Crystal  Symmetry  Case  Theory  Median mean free path of heat-carrying phonons [nm]  κ-weighted median phonon speed [km s⁻¹]  Median heat-carrier lifetime [ps]
CdMgP4Si2  I-4, No. 82  at 600 K  r2SCAN  120  3.1  31
fergusonite holmium niobate  -  at 300 K  r2SCAN  20  2.9  5.8
CsS2Yb  P63/mmc, No. 194  at 600 K  r2SCAN+rVV10  13  1.7  7.9
B2K2S7  C2/c, No. 15  at 300 K  r2SCAN  14  2.2  6.1
Cu6S8TaV  P-4m2, No. 115  at 300 K  r2SCAN  96  2.1  33
LiNaS  P4/nmm, No. 129  at 600 K  r2SCAN  4.1  3.2  1.2
AsP  R-3m  at 600 K  r2SCAN+rVV10  24  2.6  7.6
Cu2NiS4Si  Fmm2, No. 42  at 600 K  r2SCAN  58  2.9  17
BiFeO4  I41md  at 600 K  r2SCAN+U  21  2.8  6.6
BiNSr3  P63/mmc, No. 194  at 300 K  r2SCAN+rVV10  17  2.2  6.5
niobium(III) oxide (Nb2O3)  R-3, No. 148  at 600 K  r2SCAN  44  3.6  11
SrGaS3  P-1  at 300 K  r2SCAN  28  2.2  10
MnO5Se  C2/c, No. 15  at 300 K  r2SCAN+U  31  3.4  8.2
Na3La9O3(BO3)8  P-62m  at 300 K  r2SCAN  27  2.8  6.4
niobium monoxide (NbO)  Pm-3m, No. 221  at 300 K  r2SCAN  51  3.1  18
Al2Cu2Se3Te  C2, No. 5  at 300 K  r2SCAN  150  2.5  62
Bi2Ge2Te5  R3m, No. 160  at 300 K  r2SCAN+rVV10  14  1.1  13
AgLaSeSrTe2  Cmcm, No. 63  at 300 K  r2SCAN+rVV10  19  1.6  11
calcium orthotellurate (Ca3TeO6)  R-3, No. 148  at 300 K  r2SCAN  62  3.3  17
MnMoO6Ta  P42nm, No. 102  at 300 K  r2SCAN+U  19  3.0  4.8
pyrochlore dysprosium stannate  -  at 300 K  r2SCAN  76  3.3  14
NiSnTh  F-43m, No. 216  at 600 K  r2SCAN  13  2.5  5.4
CuZnP2O7  P-1  at 600 K  r2SCAN  11  2.9  3.1
schafarzikite-type NiO4Sb2  -  at 300 K  r2SCAN+U  16  1.9  8.4